{"formula": "M-carbon (C)", "xc": "PET-OMat-S (machine-learned potential)", "lowest optical phonon at the zone centre (negative if imaginary) [cm⁻¹]": 462.4}
{"formula": "Ba₂PtPdGe₄", "sg": "No. 38", "xc": "r²SCAN", "density of states within about 0.2 eV of the Fermi level [states/eV per atom]": 0.341}
{"formula": "C₆H₃I₃", "sg": "No. 19", "case": "at p = 4.5 GPa", "xc": "PET-MAD-S 1.6+D3(BJ) (machine-learned potential)", "remark": "without LO-TO splitting", "top optical phonon [cm⁻¹]": 3235}
{"formula": "Mg₂Cd₂ZnTe₅", "sg": "No. 160", "xc": "LDA", "density of states within about 0.2 eV of the Fermi level [states/eV per atom]": 0.356}
{"formula": "B2 RuGa", "sg": "No. 221", "case": "(001) plane strained biaxially by +0.75%", "xc": "PET-OMAD-S (machine-learned potential)", "energy relative to the unstrained cell [meV/atom]": 1.331, "mean in-plane stress, positive in tension [GPa]": 2.093}
{"formula": "Co3CuAl4", "sg": "P4/mmm", "case": "+2.4% uniaxial strain along [100]", "xc": "r²SCAN", "density of states within about 0.2 eV of the Fermi level [states/eV per atom]": 0.409, "energy relative to the unstrained cell [meV/atom]": 4.557, "uniaxial stress, positive in tension [GPa]": 4.901}
{"formula": "BaZrO3", "sg": "I4/mcm", "case": "+2.25% shear strain between [100] and [001]", "xc": "r²SCAN", "median energy of the optical transitions [eV]": 8.866, "energy relative to the unstrained cell [meV/atom]": 2.059, "shear stress [GPa]": 2.005}
{"formula": "Hf₂CrPt", "sg": "No. 123", "xc": "r2SCAN+SOC", "density of states within about 0.2 eV of the Fermi level [states/eV per atom]": 0.676, "largest spin moment on one atom [μB]": 1.256, "largest orbital moment on one atom, in size [μB]": 0.029}